First-principles data

formula & symmetry & system & theory & remark & result \\
\hline
4H-SiC & P63mc & interstitial As & DD-RSH-CAM & a lower state may be missing; the guest may have taken a host atom's site; this method missed its lab check & transition level above valence band (+2/+1) 1.24 eV; transition level below conduction band (+2/+1) 2.10 eV; transition level above valence band (+1/0) 2.38 eV; transition level below conduction band (+1/0) 0.96 eV; transition level below conduction band (0/-1) 0.65 eV \\
bixbyite Dy2O3 & - & Ag_{i} & G0W0 from r2SCAN + r2SCAN relaxation energies & a lower state may be missing; the guest may have taken a host atom's site; less sure for a partly filled d or f shell; the carriers may be the host's own; the host's gap may be too narrow; not converged with the cell's size; not checked against measurements & transition level above valence band (+1/-1) 4.49 eV \\
HfZrO4 & P-1, triclinic & Zn_{Hf}, an ordered alloy & r2SCAN with HSE06 band edges + a polaron self-interaction correction & a charge may not be stable; the host's gap may be too narrow; the carriers probably lie mostly on the host's atoms & transition level above valence band (0/-1) 1.19 eV; transition level below conduction band (0/-1) 4.19 eV; transition level above valence band (-1/-2) 1.24 eV; transition level below conduction band (-1/-2) 4.14 eV \\
fluorite CaF2 & - & nearest-neighbor Y_{Ca}–V_{F} pair, in its lowest form at each charge & DFT-r2SCAN & not checked against measurements & transition level above valence band (+1/0) 6.60 eV; pressure coefficient of the transition level's height above the valence band (+1/0) 14 meV/GPa; pressure coefficient of the transition level's depth below the conduction band (+1/0) 53 meV/GPa \\
an extra Ge atom in amorphous Ta2O5 & - & mean over cells' lowest sites & DD-PBE0 on r2SCAN geometries & not checked against measurements; a learned potential made the glass & transition level above valence band (+2/0) 4.32 eV \\
monoclinic HfO2 & - & nearest-neighbor F_{O}–Zr_{Hf} pair, in its lowest form at each charge & DD-r2SCAN & its two charges lie on unlike sites or axes; not checked against measurements & transition level above valence band (+1/0) 5.69 eV; pressure coefficient of the transition level's height above the valence band (+1/0) 23 meV/GPa; pressure coefficient of the transition level's depth below the conduction band (+1/0) -16 meV/GPa \\
alpha-TeO$_{2}$ & - & substitutional Er impurity at the Te site & r2SCAN with HSE06 band edges & the host's gap may be too narrow; the carriers probably lie mostly on the host's atoms; this method missed its lab check; 4f levels left out & transition level above valence band (+2/+1) 0.85 eV; transition level below conduction band (+2/+1) 3.31 eV; transition level above valence band (+1/-1) 0.98 eV; transition level below conduction band (+1/-1) 3.19 eV \\
rhombohedral LaAlO3 & - & Mo_{Al} & DD-RSH-CAM & less sure for a partly filled d or f shell; r2SCAN misplaces the host's 4f levels; the host's gap may be too wide & transition level above valence band (0/-1) 6.13 eV; transition level below conduction band (0/-1) 0.29 eV \\